DFT results

| crystal | case | functional | remark | result |
|---|---|---|---|---|
| Br-terminated Si(100)-(2×1) (one Br per dimer atom) | one impact of a neutral 15 eV Ar atom, incident along the normal, aimed at a point 0.1 Å from the middle of the widest gap between the top atoms, on a line that passes 1.90 Å from Si 1.2 Å below the top and 0.15 Å from Si 2.5 Å below the top, slab at 0 K, depths below the host's highest atom, negative above it | r²SCAN molecular dynamics | the total energy wasn't well conserved; one trajectory, not a mean | net potential-energy increase ΔEp after 49 fs 1.36 eV; net potential-energy increase ΔEp after 57.1 fs 1.61 eV; net potential-energy increase ΔEp after 76.8 fs 9.12 eV; net potential-energy increase ΔEp after 121.8 fs 10.56 eV; net potential-energy increase ΔEp after 289.8 fs 10.26 eV; net potential-energy increase ΔEp after 493.5 fs 5.92 eV |
| bare W(100) | one impact of a neutral 8 eV He atom, incident along the normal, on a line that passes 1.18 Å from W at the top and 1.37 Å from W 1.5 Å below the top, slab at 0 K, depths below the host's highest atom, negative above it | r²SCAN molecular dynamics | one trajectory, not a mean | net potential-energy increase ΔEp after 100.5 fs 0.74 eV |
| bare Pt(111) slab | one impact of a neutral 6.8 eV Xe atom, impact at 30° to the surface normal on a slab at 0 K, incoming line at perpendicular distances of 1.24 and 1.32 Å from two uppermost Pt atoms, depth positive below the highest host atom and negative above | r²SCAN molecular dynamics | one trajectory, not a mean | net potential-energy increase ΔEp after 366.9 fs 1.38 eV |
| fluorinated monoclinic HfO2(-111), with 18.3 F per nm² | one impact of a neutral 25 eV Ar atom, incident along the normal, aimed at a point 0.1 Å from the middle of the widest gap between the top atoms, on a line that passes 1.73 Å from F 1.0 Å above the top and 1.85 Å from F 0.3 Å above the top, slab at 0 K, depths below the host's highest atom, negative above it | r²SCAN molecular dynamics | one trajectory, not a mean | net potential-energy increase ΔEp after 39 fs 7.46 eV; net potential-energy increase ΔEp after 48.8 fs 7.16 eV; net potential-energy increase ΔEp after 59.2 fs 7.76 eV; net potential-energy increase ΔEp after 69.4 fs 10.14 eV; net potential-energy increase ΔEp after 79.7 fs 9.67 eV; net potential-energy increase ΔEp after 90 fs 9.25 eV |
| graphite(0001) | one impact of a neutral 5 eV Ar atom, incident at 45° from the normal, on a line that passes 1.90 Å from C at the top and 1.47 Å from C at the top, slab at 0 K, depths below the host's highest atom, negative above it | r²SCAN molecular dynamics | the total energy wasn't well conserved; one trajectory, not a mean | net potential-energy increase ΔEp after 1.3 fs -0.03 eV; net potential-energy increase ΔEp after 15.6 fs 0.08 eV; net potential-energy increase ΔEp after 28.6 fs 0.59 eV; net potential-energy increase ΔEp after 44.2 fs 1.56 eV; net potential-energy increase ΔEp after 49.4 fs 1.76 eV; net potential-energy increase ΔEp after 62.4 fs 1.80 eV |
| amorphous SiO2 with a free OH surface concentration of 1.4 × 10¹⁴ cm⁻² | one impact of a neutral 25 eV Ar atom, projectile launched perpendicular to the surface, aimed to miss oxygen 0.6 Å deep by 0.34 Å and silicon 1.2 Å deep by 1.46 Å, 0 K substrate, depths taken from the highest host atom, negative above it | r²SCAN molecular dynamics | the total energy wasn't well conserved; one trajectory, not a mean; a learned potential made the glass | net potential-energy increase ΔEp after 370.4 fs 6.71 eV |
| bare NiAl(110) | recoil ejection of Al from the surface, kick along the outward normal to the Al atom, which has 6 Al-Ni and 4 Al-Al bonds to the surface and is outermost, 0.92 nm² cell at 0 K, one trajectory after a recoil of 6.623 eV | r²SCAN molecular dynamics | - | net potential-energy increase ΔEp after 72.89 fs 5.29 eV; net potential-energy increase ΔEp after 87.97 fs 5.63 eV |
| clean Ru(0001) + 4.0 Cl/nm² | recoil ejection of Cl from the surface, single trajectory, topmost Cl bonded to 3 Ru atoms of the slab and given 4.087 eV of kinetic energy along the outward normal, 0.76 nm² supercell, T = 0 K | r²SCAN molecular dynamics | - | net potential-energy increase ΔEp after 12.94 fs 0.77 eV; net potential-energy increase ΔEp after 24.23 fs 1.63 eV; net potential-energy increase ΔEp after 40.61 fs 2.48 eV; net potential-energy increase ΔEp after 61.39 fs 3.06 eV; net potential-energy increase ΔEp after 82.69 fs 3.32 eV |